Simulation summary

Q: What does B2GP-PLYP-D3(BJ)//ωB97X-D3(BJ) give for the gas-phase dissociative ionization e⁻ + Al(SiMe3)Cl → AlCl + SiMe3⁺ + 2 e⁻ (remark: not checked against measurements)?
A: The 0 K thermochemical threshold energy is 7.26 eV.

Task: estimate the r²SCAN-D4//ωB97X-D3(BJ) result for the gas-phase dissociative electron attachment e⁻ + MnCp(NH2) → Mn(NH2) + Cp⁻ (remark: not checked against measurements; a ground state's spin is unsure).
Answer: 0 K thermochemical threshold energy 1.54 eV

Q: What does ωB97M-V//ωB97X-D3(BJ) give for the gas-phase dissociative electron attachment e⁻ + Si(iPr)Cl3 → SiCl3 + iPr⁻ (remark: not checked against measurements)?
A: The 0 K thermochemical threshold energy is 4.08 eV.

Q: What does ωB97M-V//ωB97X-D3(BJ) give for the gas-phase dissociative ionization e⁻ + ZrCpCl3 → ZrCpCl2⁺ + Cl + 2 e⁻ (remark: not checked against measurements)?
A: The 0 K thermochemical threshold energy is 11.61 eV.

Q: What does CCSD(T)//ωB97X-D3(BJ) give for the gas-phase ion-pair formation e⁻ + InH(OMe) → InH⁺ + OCH3⁻ + e⁻ (remark: not checked against measurements)?
A: The 0 K thermochemical threshold energy is 8.32 eV.

Q: What does PBE0-D3(BJ)//ωB97X-D3(BJ) give for MoCl⁻ formation through loss of neutral NH2 in DEA to gaseous MoCl(NH2) (remark: not checked against measurements; a ground state's spin is unsure)?
A: The 0 K thermochemical threshold energy is 2.17 eV.

Task: estimate the r²SCAN-D4//ωB97X-D3(BJ) result for electron-impact ion-pair formation from gas-phase ZrCl3(NC4H8) yielding ZrCl3⁻ and rearranged NC4H8⁺ (ligand: pyrrolidino) (remark: not checked against measurements; a ground state's spin is unsure).
Answer: 0 K thermochemical threshold energy 7.76 eV

Q: What does r²SCAN-D4//ωB97X-D3(BJ) give for the gas-phase dissociative electron attachment e⁻ + AlMe(acac) → Al(acac) + CH3⁻ (acac: acetylacetonato) (remark: not checked against measurements)?
A: The 0 K thermochemical threshold energy is 2.17 eV.

Task: estimate the ωB97M-V//ωB97X-D3(BJ) result for the reaction Ir(O)H2(g) + e⁻ → IrH2⁺(g) + O(g) + 2e⁻ (remark: not checked against measurements).
Answer: 0 K thermochemical threshold energy 13.16 eV

Q: What does B2GP-PLYP-D3(BJ)//ωB97X-D3(BJ) give for the gas-phase dissociative ionization e⁻ + [AlF3]2 → AlF3⁺ + AlF3 + 2 e⁻ (remark: not checked against measurements)?
A: The 0 K thermochemical threshold energy is 16.49 eV.

Q: What does CCSD(T)//ωB97X-D3(BJ) give for the reaction HNC(g) + e⁻ → NH⁺(g) + C(g) + 2e⁻ (parent molecule: hydrogen isocyanide) (remark: a ground state's spin is unsure; spin-contaminated)?
A: The 0 K thermochemical threshold energy is 22.46 eV.

Task: estimate the ωB97M-V//ωB97X-D3(BJ) result for the gas-phase dissociative ionization e⁻ + SiCl(NH2) → SiCl + NH2⁺ + 2 e⁻ (remark: not checked against measurements).
Answer: 0 K thermochemical threshold energy 15.68 eV

Q: What does ωB97M-V//ωB97X-D3(BJ) give for the reaction CuCl(PH3)(g) + e⁻ → Cu(PH3)⁺(g) + Cl(g) + 2e⁻ (remark: not checked against measurements)?
A: The 0 K thermochemical threshold energy is 10.74 eV.

Q: What does CCSD(T)//ωB97X-D3(BJ) give for the reaction ZrFCl(g) + e⁻ → ZrCl⁺(g) + F(g) + 2e⁻ (remark: not checked against measurements)?
A: The 0 K thermochemical threshold energy is 13.43 eV.

Q: What does CCSD(T)//ωB97X-D3(BJ) give for the dissociative attachment process e + C2F4 → F + C2F3⁻ in the gas phase (parent molecule: tetrafluoroethylene) (remark: not checked against measurements)?
A: The 0 K thermochemical threshold energy is 3.03 eV.

Q: What does ωB97M-V//ωB97X-D3(BJ) give for the gas-phase dissociative ionization e⁻ + RhMe → Rh⁺ + CH3 + 2 e⁻ (remark: not checked against measurements; a ground state's spin is unsure; an atom's spin-orbit lowering may be too small)?
A: The 0 K thermochemical threshold energy is 9.55 eV.

Task: estimate the r²SCAN-D4//ωB97X-D3(BJ) result for the gas-phase dissociative ionization e⁻ + RhCp(CO)2 → Rh(CO)2 + Cp⁺ + 2 e⁻ (remark: not checked against measurements).
Answer: 0 K thermochemical threshold energy 11.92 eV

Task: estimate the B2GP-PLYP-D3(BJ)//ωB97X-D3(BJ) result for the gas-phase ion-pair formation e⁻ + GeH2(NH3) → GeH2⁻ + NH3⁺ + e⁻ (remark: not checked against measurements).
Answer: 0 K thermochemical threshold energy 9.94 eV

Q: What does ωB97M-V//ωB97X-D3(BJ) give for the gas-phase dissociative ionization e⁻ + IrCp(OH2) → IrCp + H2O⁺ + 2 e⁻ (remark: not checked against measurements; a ground state's spin is unsure)?
A: The 0 K thermochemical threshold energy is 13.38 eV.

Task: estimate the CCSD(T)//ωB97X-D3(BJ) result for the gas-phase dissociative ionization e⁻ + nPr → CH3CH2CH + H⁺ + 2 e⁻ (parent molecule: propyl radical) (remark: not checked against measurements; a ground state's spin is unsure).
Answer: 0 K thermochemical threshold energy 18.19 eV

Task: estimate the B2GP-PLYP-D3(BJ)//ωB97X-D3(BJ) result for the gas-phase dissociative electron attachment e⁻ + HNsBu2 → CH3CH2CH(CH3)NHC(CH3)CH2CH3 + H⁻ (parent molecule: di-sec-butylamine) (remark: not checked against measurements).
Answer: 0 K thermochemical threshold energy 3.21 eV

Task: estimate the B2GP-PLYP-D3(BJ)//ωB97X-D3(BJ) result for the gas-phase dissociative electron attachment e⁻ + TaCl5(NCMe) → TaCl4(NCMe)⁻ + Cl (NCMe: acetonitrile) (remark: not checked against measurements).
Answer: 0 K thermochemical threshold energy 2.15 eV

Q: What does ωB97M-V//ωB97X-D3(BJ) give for dissociative electron ionisation of isolated Pt(OAc)2 (products: Pt(OAc), rearranged OAc⁺, 2 e⁻) (remark: not checked against measurements)?
A: The 0 K thermochemical threshold energy is 12.36 eV.

Q: What does r²SCAN-D4//ωB97X-D3(BJ) give for electron-impact ion-pair formation from gas-phase Hf(NH2)3 yielding Hf(NH2)2⁺ and NH2⁻ (remark: not checked against measurements)?
A: The 0 K thermochemical threshold energy is 10.01 eV.

Q: What does PBE0-D3(BJ)//ωB97X-D3(BJ) give for the electron-induced loss of a singly charged fluorine cation from gas-phase HfF2(OH)2 leaving neutral HfF(OH)2 and 2 free electrons (remark: not checked against measurements)?
A: The 0 K thermochemical threshold energy is 24.19 eV.

Q: What does PBE0-D3(BJ)//ωB97X-D3(BJ) give for electron-impact ion-pair formation from gas-phase SiCl3(NH2) yielding SiCl3⁺ and NH2⁻ (remark: not checked against measurements)?
A: The 0 K thermochemical threshold energy is 11.89 eV.

Task: estimate the CCSD(T)//ωB97X-D3(BJ) result for the gas-phase electron-impact dissociative ionization Ga(PH3) + e⁻ → PH3⁺ + Ga + 2e⁻ (remark: not checked against measurements).
Answer: 0 K thermochemical threshold energy 9.97 eV

Q: What does B2GP-PLYP-D3(BJ)//ωB97X-D3(BJ) give for the gas-phase ion-pair formation e⁻ + AlBr3(thf) → AlBr3⁻ + THF⁺ + e⁻ (thf: tetrahydrofuran) (remark: not checked against measurements)?
A: The 0 K thermochemical threshold energy is 9.43 eV.

Q: What does r²SCAN-D4//ωB97X-D3(BJ) give for the gas-phase dissociative electron attachment e⁻ + HfPhCl3 → HfPhCl2⁻ + Cl (remark: not checked against measurements)?
A: The 0 K thermochemical threshold energy is 4.36 eV.

Q: What does B2GP-PLYP-D3(BJ)//ωB97X-D3(BJ) give for electron-impact ion-pair formation from gas-phase InCl2(OCH2CF3) yielding InCl2⁻ and rearranged OCH2CF3⁺ (remark: not checked against measurements)?
A: The 0 K thermochemical threshold energy is 7.61 eV.

Task: estimate the r²SCAN-D4//ωB97X-D3(BJ) result for the gas-phase ion-pair formation e⁻ + HfCl(NMe2)3 → HfCl(NMe2)2⁺ + NMe2⁻ + e⁻ (remark: not checked against measurements).
Answer: 0 K thermochemical threshold energy 9.55 eV

Task: estimate the B2GP-PLYP-D3(BJ)//ωB97X-D3(BJ) result for V(NH2)2⁻ formation through loss of neutral NH2 in DEA to gaseous V(NH2)3 (remark: not checked against measurements; a ground state's spin is unsure).
Answer: 0 K thermochemical threshold energy 3.17 eV